Calculated properties

Crystal, Case, Method, Remark, Standard free energy change ΔG° at 25 °C [kJ/mol]
"aqueous conversion of [Pb(SO4)(OH)(H2O)3]⁻ (square pyramidal, singlet, ligand bound by 1 sulfuryl O) to [Pb(SO4)(OH)(H2O)]⁻ (trigonal pyramidal, singlet, ligand bound by 1 sulfuryl O)", "balanced by liquid water; ligand, in any protonation state: sulfate", ωB97M-V/SMD//B3LYP-D4 with 12 explicit outer waters and a learned potential's vibrations, not checked against measurements; unsure by about 10 kJ/mol, 8.0